r2SCAN gives GaRh₅Sc₂B₂ [P4/mbm, #127] an absolute value of eQV_zz/h at the gallium nucleus of 22.3 MHz, a highest zero-field quadrupole resonance frequency of the Ga nuclei of 11.1 MHz, a B-site V_zz of -0.34 ×10²¹ V/m², a η of the EFG at B of 0.76, an absolute value of eQV_zz/h at the boron nucleus of 0.335 MHz and a highest zero-field quadrupole resonance frequency of the B nuclei of 0.183 MHz. r2SCAN gives InSc₄C₂As [P-6m2, #187] an occupied C 2p band center relative to the Fermi level of -1.90 eV, an electron occupation of the 4s subshell per arsenic atom of 1.7, an occupied As 4s band center relative to the Fermi level of -10.73 eV, an electron occupation of the 4p subshell per arsenic atom of 3.8 and an occupied As 4p band center relative to the Fermi level of -2.73 eV.